Y6Al2O (Fm-3m, No. 225)
functional: r2SCAN
net moment: 0.0 μB per atom